[PBEsol on r2SCAN geometries] bare Mo(110), one impact of a neutral 25 eV H atom, incident along the normal, on a line that passes 0.87 Å from Mo at the top and 0.84 Å from Mo 2.1 Å below the top, slab at 0 K, at the moment of the greatest force on the projectile (remark: not checked against measurements; one trajectory, not a mean; leaves out the loss to the electrons, which may be larger): PE vs. resting slab + distant projectile = 21.96 eV
[RPBE on r2SCAN geometries] p(2×2) asymmetric-dimer model of clean Ge(100), one impact of a neutral 25 eV Ar atom, 0° off normal, aimed 0.1 Å from the uppermost Ge, initial line of flight 0.10 Å from top Ge and 1.87 Å from Ge at depth 1.6 Å, T_sub = 0 K, at the time step with the largest force on the projectile (remark: not checked against measurements; one trajectory, not a mean): PE vs. resting slab + distant projectile = 16.30 eV
[PBEsol on r2SCAN geometries] substrate-free single-layer h-BN, one impact of a neutral 25 eV H atom, incident along the normal, on a line that passes 0.71 Å from B at the top and 0.73 Å from N at the top, slab at 0 K, at the moment of the greatest force on the projectile (remark: not checked against measurements; one trajectory, not a mean): PE vs. resting slab + distant projectile = 10.21 eV
[r2SCAN+rVV10 on r2SCAN geometries] rearranged form of amorphous Si3N4 with NH2 and NH, one impact of a neutral 25 eV Cl atom, incident along the normal, on a line that passes 1.12 Å from N 4.2 Å below the top and 0.41 Å from Si 5.2 Å below the top, slab at 0 K, at the moment of the greatest force on the projectile (remark: not checked against measurements; one trajectory, not a mean; a learned potential made the glass): PE vs. resting slab + distant projectile = 10.64 eV
[PBEsol on r2SCAN geometries] ML MoS₂, one impact of a neutral 25 eV Ar atom, incident normally, aim point 0.1 Å from the uppermost atom, S, path passing top-level S at 0.10 Å and Mo 1.6 Å below the top at 1.73 Å, slab at 0 K, at the instant the projectile feels the largest force (remark: not checked against measurements; one trajectory, not a mean): PE vs. resting slab + distant projectile = 11.78 eV
[r2SCAN+rVV10 on r2SCAN geometries] free sheet of graphene, one impact of a neutral 5 eV Cl atom, normal incidence, impact parameters 1.10 Å and 1.11 Å to two topmost C atoms, T = 0 K, at maximum force on the projectile (remark: not checked against measurements; one trajectory, not a mean): PE vs. resting slab + distant projectile = 2.96 eV
[r2SCAN] W(110) surface, bare before 14.2 F per nm² were added, one impact of a neutral 15 eV Ar atom, incidence 0° from the normal, target 0.1 Å from the outermost atom, F, straight path 0.08 Å from F elevated 1.6 Å above the top and 1.37 Å from W at the top, T_slab = 0 K, at the projectile's maximum-force instant (remark: not checked against measurements; one trajectory, not a mean): PE vs. resting slab + distant projectile = 6.45 eV
[PBEsol on r2SCAN geometries] fluorinated monoclinic HfO₂(1̄11) with 18.3 × 10¹⁴ F atoms/cm², one impact of a neutral 5 eV F atom, incidence normal to the surface, impact site 0.1 Å from the uppermost Hf atom, passing 0.54 Å from F sitting 1.8 Å above the top and 0.10 Å from Hf sitting at the top, target at 0 K, taken at the strongest force on the projectile (remark: not checked against measurements; one trajectory, not a mean): PE vs. resting slab + distant projectile = 1.85 eV